First-principles data

formula; symmetry; lab value; method; result
Ti2C; R-3m; -; r2SCAN meta-GGA; "theoretical density 4.52 g/cm³; energy relative to competing phases 20 meV atom⁻¹; E_coh per atom 6.39 eV/atom; total DOS at the Fermi energy 0.67 per eV per atom"
calcium cadmium hafnium oxide (CaCdHf2O6); R-3; -; r2SCAN meta-GGA; "theoretical density 7.56 g/cm³; energy relative to competing phases 27 meV atom⁻¹; E_coh per atom 6.48 eV/atom"
intermetallic ScRe2; P63/mmc; -; r2SCAN meta-GGA; "theoretical density 13.48 g/cm³; E_coh per atom 6.75 eV/atom; total DOS at the Fermi energy 0.658 per eV per atom"
InHf3C2 MAX phase; -; -; r2SCAN meta-GGA; "theoretical density 11.74 g/cm³; energy relative to competing phases -9 meV atom⁻¹; E_coh per atom 7.05 eV/atom; total DOS at the Fermi energy 0.23 per eV per atom"
SnNb6C2P3; P-6m2; -; r2SCAN meta-GGA; "theoretical density 7.22 g/cm³; energy relative to competing phases 9 meV atom⁻¹; E_coh per atom 6.44 eV/atom; total DOS at the Fermi energy 0.35 per eV per atom"
zirconium molybdenum boride (Zr18Mo8B3); C2/m; -; r2SCAN meta-GGA; "theoretical density 7.23 g/cm³; energy relative to competing phases 70 meV atom⁻¹; E_coh per atom 5.87 eV/atom; total DOS at the Fermi energy 0.74 per eV per atom"
NaCl-type neptunium monotelluride; -; -; r2SCAN+rVV10; "theoretical density 9.82 g/cm³; energy relative to competing phases -60 meV atom⁻¹; E_coh per atom 4.96 eV/atom; total DOS at the Fermi energy 0.80 per eV per atom"
ordered Mg0.25Hg0.5Zn0.25S; Pmn21; -; r2SCAN meta-GGA; "theoretical density 5.49 g/cm³; energy relative to competing phases 33 meV atom⁻¹; E_coh per atom 2.74 eV/atom"
calcium bismuth antimonide (Ca4BiSb3); P3m1; -; r2SCAN meta-GGA; "theoretical density 4.65 g/cm³; energy relative to competing phases 1 meV atom⁻¹; E_coh per atom 3.34 eV/atom; total DOS at the Fermi energy 0.01 per eV per atom"
palladium titanium telluride (PdTi2Te4); C2/m; -; r2SCAN meta-GGA; "theoretical density 6.90 g/cm³; E_coh per atom 3.94 eV/atom; total DOS at the Fermi energy 0.438 per eV per atom"
Be2GeO4; I-42d; Be2GeO4 (R-3): density = 3.868 g/cm³; DFT (PBEsol); "theoretical density 4.22 g/cm³; energy relative to competing phases 60 meV atom⁻¹"